First-principles data

We ran r2SCAN+rVV10 on the reaction Si-O + CH3OH → Si-OCH3 + H-O of one molecule with one Si-O bond in SiO2 glass (at the TS for cleavage of one typical Si–O bond (length 1.61 Å, Si–O–Si angle 158°, Si center bound to 4 O, departing O to 2 Si)) (remark: a learned potential made the glass) and found that its Si–O distance (attacked atom to leaving atom) is 2.13 Å, its r(Si_attacked–O_molecule) is 1.70 Å, its separation of the migrating hydrogen from the molecule-derived oxygen is 1.60 Å and its interatomic distance between the departing O and the migrating H is 1.00 Å.
When the reaction Si-O + H2O → Si-OH + H-O of one molecule with one Si-O bond in organosilicate glass (SiCOH) with two methyl groups to three Si (modelled as Si27C18O45H54) (at one 1.63 Å bond picked as typical, with the attacked Si bonded to 3 O and 1 C, and the leaving O to 2 Si at an angle of 145° to the bond, with the molecule beside it, before it reacts) is calculated with r2SCAN+rVV10 (remark: the glass is a bond-switching model), the Si–O distance (attacked atom to leaving atom) is 1.63 Å, the r(Si_attacked–O_molecule) is 3.78 Å, the separation of the migrating hydrogen from the molecule-derived oxygen is 0.97 Å and the interatomic distance between the departing O and the migrating H is 3.40 Å.
We ran r2SCAN+rVV10 on the reaction Si-O + H2O → Si-OH + H-O of one molecule with one Si-O bond in Si32P4O74 supercell representing PSG with Si/P = 8 (one 1.62 Å bond taken as typical, in a 148° Si–O–Si linkage with 4 O on the attacked Si and 2 Si on the leaving-group O, reactant state with the molecule nearby) (remark: the glass is a bond-switching model) and found that its Si–O distance (attacked atom to leaving atom) is 1.63 Å, its r(Si_attacked–O_molecule) is 2.63 Å, its separation of the migrating hydrogen from the molecule-derived oxygen is 0.97 Å and its interatomic distance between the departing O and the migrating H is 2.97 Å.
When the reaction Si-O + NH3 → Si-NH2 + H-O of one molecule with one Si-O bond in amorphous Si40O40N18C10H14 cell representing SiOCN with 11 at.% H (one 1.64 Å bond taken as typical, in a 114° Si–O–Si linkage with 4 O on the attacked Si and 2 Si on the leaving-group O, reactant state with the molecule nearby) is calculated with r2SCAN+rVV10 (remark: the glass is a bond-switching model), the Si–O distance (attacked atom to leaving atom) is 1.67 Å, the r(Si_attacked–N_molecule) is 1.97 Å, the separation of the migrating hydrogen from the molecule-derived nitrogen is 1.02 Å and the interatomic distance between the departing O and the migrating H is 2.56 Å.
When the reaction Si-O + HF → Si-F + H-O of one molecule with one Si-O bond in Si2N2O glass (unreacted molecule next to one representative bond, d(Si–O) = 1.64 Å, ∠Si–O–Si = 114°, attacked Si bound to 1 O + 3 N, leaving O to 2 Si) is calculated with r2SCAN+rVV10 (remark: a learned potential made the glass), the Si–O distance (attacked atom to leaving atom) is 1.64 Å, the r(Si_attacked–F_molecule) is 3.16 Å, the separation of the migrating hydrogen from the molecule-derived fluorine is 0.98 Å and the interatomic distance between the departing O and the migrating H is 2.65 Å.
We ran r2SCAN+rVV10 on the reaction Si-O + H2O → Si-OH + H-O of one molecule with one Si-O bond in amorphous organosilicate dielectric (SiCOH) with a CH2 bridge fraction of 0.25 (model composition Si32C16O48H32) (unreacted molecule next to one representative bond, d(Si–O) = 1.63 Å, ∠Si–O–Si = 145°, attacked Si bound to 2 O + 2 C, leaving O to 2 Si) (remark: the glass is a bond-switching model) and found that its Si–O distance (attacked atom to leaving atom) is 1.63 Å, its r(Si_attacked–O_molecule) is 4.06 Å, its separation of the migrating hydrogen from the molecule-derived oxygen is 0.97 Å and its interatomic distance between the departing O and the migrating H is 4.73 Å.
We ran r2SCAN+rVV10 on the reaction Si-O + H2 → Si-H + H-O of one molecule with one Si-O bond in fluorosilicate glass (SiOF) with 7% F (modelled as Si36F8O68) (at one 1.62 Å bond picked as typical, with the attacked Si bonded to 4 O, and the leaving O to 2 Si at an angle of 150° to the bond, in the product) (remark: the glass is a bond-switching model) and found that its Si–O distance (attacked atom to leaving atom) is 2.96 Å, its distance of the molecule's attacking hydrogen atom from the attacked silicon atom is 1.45 Å, its distance of the transferred hydrogen from the incoming molecule's attacking hydrogen is 3.23 Å and its interatomic distance between the departing O and the migrating H is 0.97 Å.
When the reaction Si-O + HF → Si-F + H-O of one molecule with one Si-O bond in Hf2Si2O5N2 glass (at one 1.64 Å bond picked for a low transition state and for a low product, with the attacked Si bonded to 3 O and 1 N, and the leaving O to 1 Si and 2 Hf at angles of 90° and 138° to the bond, at the transition state) is calculated with r2SCAN+rVV10 (remark: a learned potential made the glass; other bonds change too; the attacked bond doesn't fully break), the Si–O distance (attacked atom to leaving atom) is 1.67 Å, the r(Si_attacked–F_molecule) is 2.75 Å, the separation of the migrating hydrogen from the molecule-derived fluorine is 1.07 Å and the interatomic distance between the departing O and the migrating H is 1.35 Å.
We ran r2SCAN+rVV10 on the reaction Si-O + NH3 → Si-NH2 + H-O of one molecule with one Si-O bond in amorphous SiOₓ with x = 1.75 (modelled as Si40O70) (at one 1.63 Å bond picked as typical, with the attacked Si bonded to 3 O and 1 Si, and the leaving O to 2 Si at an angle of 144° to the bond, in the product) (remark: the glass is a bond-switching model; other bonds change too) and found that its Si–O distance (attacked atom to leaving atom) is 2.87 Å, its r(Si_attacked–N_molecule) is 1.78 Å, its separation of the migrating hydrogen from the molecule-derived nitrogen is 3.27 Å and its interatomic distance between the departing O and the migrating H is 0.97 Å.